Calculated properties

Task: estimate the DFT-PBE result for a (010)-oriented In3PAsSb surface (Imm2, no. 44) (8.9 Å film).
Answer: E_surf 0.40 J/m²

Q: What does PW91+SOC give for a (001)-oriented W2Mo surface (Fmmm, no. 69) (20.2 Å film)?
A: The computed energy gap is 0.00 eV.

Task: estimate the rSCAN result for Hf3ZrSe2S2Te4 (Cm).
Answer: density of states N(E) averaged over approximately EF ± 0.4 eV 0.163 states/eV per atom

Task: estimate the RPBE result for a N substitutional on O (N_O) in ZrO2 (zirconia) (Ccce, no. 68) (under -3.6% of biaxial strain in the (110) plane, 6.25% N).
Answer: net spin magnetization integrated over the cell 1 μB and maximum site-projected spin moment 0.612 μB